HfTi2C4 (space group Immm) | SCAN+rVV10 | mean atomic volume: 9.4 Å³ per atom
Mn3Co3Ni2 (space group Immm) | PBEsol | ΔE_f: 0.05 eV atom⁻¹
Lu2CN2O2 (space group P-3m1) | r2SCAN | mean atomic volume: 13.2 Å³ per atom
TiZr6Bi (space group P3) | MACE-MPA-0 (machine-learned potential) | bulk modulus K: 71 GPa
Nb4TiSe8Te2 (space group P3m1) | rev-vdW-DF2 | mean atomic volume: 22.5 Å³ per atom
KBi2NbO6 (space group C2/m) | r2SCAN (remark: doubtful: it includes the strain energy of another functional's geometry) | ΔE_f: -2.02 eV atom⁻¹
TiRu6Si5 (space group Cmmm) | PET-OMat-S (machine-learned potential) | ΔE_f: -0.69 eV atom⁻¹
NbRuIrCu (space group Pmmm) | WC | DOS within ~0.2 eV of E_F: 0.917 states/eV per atom | average v_F: 2.853 10⁵ m/s
NbAuIn (space group P63/mmc), fixed NbAuAl cell | HISS | theoretical energy band gap: 0.00 eV
ZrWV2C4 (space group C2/m) | r2SCAN | DOS within ~0.2 eV of E_F: 0.409 states/eV per atom | isotropic shear modulus μ (Hill approximation): 191.2 GPa | E_Hill: 468.6 GPa | isotropic Poisson ratio (VRH): 0.225 | polycrystalline longitudinal elastic wave velocity v_l: 7.928 km s⁻¹ | aggregate shear-wave velocity V_S: 4.721 km s⁻¹
ordered CuIn0.25Ga0.25Al0.5S2 (space group Amm2), +2% [100] uniaxial strain | PBEsol | electron effective mass: 0.15 mₑ
MnCuNi2Al4 (space group P4/mmm) | MACE-MPA-0 (machine-learned potential) (remark: without LO-TO splitting) | maximum zone-center phonon frequency (no LO-TO splitting): 332 cm⁻¹
Y3ScO6 (space group R-3), at 4 gigapascals | DD-RSH-CAM | theoretical energy band gap: 7.61 eV
RuCuF6 (space group P-31c) | PBEsol | elastic stiffness constant C44: 18.65 GPa | largest single-site spin moment (m_max): 1.447 μB | isotropic Poisson ratio (VRH): 0.273 | polycrystalline longitudinal elastic wave velocity v_l: 3.685 km s⁻¹ | aggregate shear-wave velocity V_S: 2.059 km s⁻¹ | elastic-constant Debye temperature T_D: 296.6 K
Co2Ag3Al3 (space group P4/mmm), at 5 gigapascals | PBEsol | ΔV/V_0: -3.344 %
Ga3Ge2 (space group R-3m), on the lattice of Ga3Sn2 | r2SCAN | DOS within ~0.2 eV of E_F: 0.477 states/eV per atom